According to r²SCAN, O-deficient site (V_O) with added N close to the a-SiO2/a-InGaZnO4 interface (0.8 Å into the a-InGaZnO4 from interface 1) (remark: one site in one model; shallow levels aren't counted; the passivant doesn't stay bonded at the defect; includes a wider rearrangement of the stack; its depth differs with its charge) has a thermodynamically stable charge state with EF at the valence band maximum of amorphous InGaZnO4 of 4 e and a charge state of lowest formation energy at the conduction band minimum of amorphous InGaZnO4 of -1 e.
At the TASK level, O-deficient site (V_O) with added N close to the a-Al2O3/a-InGaZnO4 interface (5.1 Å into the a-Al2O3 from interface 2) (remark: one site in one model; shallow levels aren't counted; includes a wider rearrangement of the stack) shows a thermodynamically stable charge state with EF at the valence band maximum of amorphous InGaZnO4 of 4 e and a charge state of lowest formation energy at the conduction band minimum of amorphous InGaZnO4 of -1 e.